Simulation summary

r2SCAN run on Mn₂Al₉ (P2₁/c, #14), (010) surface plane, outermost layer half a plane of Al, subsurface Al, MnAl, Al, Al, Al, MnAl, Al, 2 Al and Al finished: electron work function = 4.47 eV
PBE0 run on alpha-Al₂O₃ (R-3c, #167), C_O-Cuᵢ pair (remark: C_O–Cu_i(+7) may not be converged; the host may rearrange around C_O–Cu_i(+7); C_O(+4) may not be converged; a level of C_O–Cu_i may be missing) finished: binding energy of the complex for C_O•••• + Cuᵢ••• ⇌ (C_O–Cuᵢ)••••••• (positive means attraction) = -1.77 eV
r2SCAN run on rutile GeO2 (P42/mnm), As on Ge's site next to N on O's site (remark: As_Ge–N_O(+6) may not be converged; As_Ge–N_O(+4) has rearranged away from the named sites; As_Ge–N_O(+4) may not be converged; the host may rearrange around As_Ge–N_O(+6)) finished: E(6+/4+) - E_VBM = -0.84 eV
r2SCAN run on NdP (Fm-3m, #225), (111) surface plane, outermost layer half a plane of Nd, subsurface P finished: half the trace of the surface stress tensor (tensile positive) = -0.6 N/m
r²SCAN with HSE06 band edges run on Cu2BeSiS4 (I-42m), Be vacancy, in the growth that favours it most (remark: further charges may be stable) finished: formation energy with the Fermi level at midgap = 0.11 eV
r²SCAN+rVV10 run on BaSrAs2 (P-62m), (11-20) surface, ending in 2 Ba over Ba, from the bulk band edges finished: ionisation energy = 1.80 eV
HSE06 run on Ag₂InAlTe₄ (I-4, #82), Va_Te defect finished: E(2+/0) - E_VBM = 0.40 eV, E_CBM - E(2+/0) = 1.12 eV, E(0/-) - E_VBM = 1.20 eV, E_CBM - E(0/-) = 0.32 eV, E(-/2-) - E_VBM = 1.22 eV, E_CBM - E(-/2-) = 0.30 eV
HSE06 run on Cd0.486Zn0.514Se (F-43m), random alloy finished: theoretical band gap in the presence of spin-orbit coupling = 1.80 eV, theoretical bowing constant of the band gap = 0.39 eV
r²SCAN+rVV10 run on SnSe₂ (R-3m, #166) finished: ionization potential of the 2D sheet = 6.33 eV, electron affinity (EA) of a single layer = 5.23 eV, vertical distance between the top and bottom atoms of a layer = 3.15 Å, monolayer strain on release from the crystal = -0.2 %, stacking period per layer in the parent crystal = 6.34 Å, shortest interlayer contact = 3.88 Å
r²SCAN+rVV10 run on LaBi3Se6 (P21/m), self-trapped electron (remark: no self-trapped carrier was found) finished: polaron stabilization energy = 0.00 eV
r²SCAN+U run on Rb₂Mn₃O₄ (C2/c, #15), (20-1) surface plane, outermost layer O, subsurface MnO, from the bulk band edges finished: conduction band minimum below the vacuum level = 1.44 eV
r²SCAN+U run on MgFeAlO4 (P4122), (110) surface, ending in half a plane of Mg over FeAlO3, from the bulk band edges finished: ionisation energy = 6.02 eV
HSE06 run on WSe2 (P63mc), (0001) surface, ending in Se over W, Se and Se, from the bulk band edges finished: ionisation energy = 5.29 eV [measured: WSe2 (P63/mmc): ionisation energy = 5.3 eV ((0001) face, photoemission)]
r²SCAN+rVV10 run on Sr₂.₂₅Ba₀.₇₅GeO (Pnma, #62), random alloy finished: ΔE_mix = 15.7 meV/atom, alloy interaction parameter = 0.139 eV per shared site, crystal density = 4.83 g/cm³, relative volume of mixing ΔV_mix/V_Vegard = 0.3 %
r2SCAN run on defect chalcopyrite ZnGa₂S₄, (100) surface plane, outermost layer half a plane of S, subsurface ZnGa₂ finished: E − E_VBM of occupied surface states = 0.88 eV, half the trace of the surface stress tensor (tensile positive) = 0.0 N/m
r²SCAN with HSE06 band edges run on K3(SeO4)F (I4/mcm), Ba on K's site, site 4a at 0 0 0.25 (remark: further charges may be stable) finished: number of unpaired electrons per defect of charge +1 = 0.00, number of unpaired electrons per defect of charge 0 = 1
r2SCAN run on ZnCN₂ (I-42d, #122), neutral Va_N defect, N-rich conditions finished: formation energy before relaxation = 4.24 eV, change in total magnetic moment = 1 μ_B
r2SCAN run on LaNiIn4 (Cmcm), neutral Ni vacancy, Ni-rich finished: formation energy before relaxation = 0.87 eV, change in total magnetic moment = 0.0 μ_B
r2SCAN run on LuNiO3 (Imma), (001) surface, ending in half a plane of Lu over half a plane of O, O, half a plane of Lu and 2 Ni finished: electron work function = 3.72 eV
HSE06 run on monoclinic HfO₂ (P2₁/c, #14), Sn_Hf-Liᵢ pair finished: net spin magnetic moment ms at defect charge +1 = 0 μ_B, net spin magnetic moment ms at defect charge -1 = 0 μ_B
r²SCAN+rVV10 with HSE06 band edges run on CuHg₂AlTe₄ (Pmn2₁, #31), Cu_Al defect, Δμ at the growth limit of lowest defect ΔHf finished: charge-state 0 formation energy (EF at the VB maximum) = 0.80 eV, charge-state -1 formation energy (EF at the VB maximum) = 0.90 eV, charge-state -2 formation energy (EF at the VB maximum) = 1.24 eV
r²SCAN with HSE06 band edges run on Mg₃HgO₄ (Cmmm, #65), Hᵢ defect, reservoirs: phases into which the host would decompose (remark: further charges may be stable) finished: charge-state +1 formation energy (EF at the VB maximum) = 0.36 eV
HSE06 run on ScF₃ (Pm-3m, #221), (100) surface plane, outermost layer half a plane of F, subsurface ScF₂, from the bulk band edges finished: conduction band minimum below the vacuum level = 3.39 eV
r2SCAN run on La₃MgAlS₇ (P6₃, #173), (11-20) surface plane, outermost layer La, subsurface LaS₂ finished: surface LUMO depth below the bulk conduction band minimum = 0.16 eV, half the trace of the surface stress tensor (tensile positive) = 0.3 N/m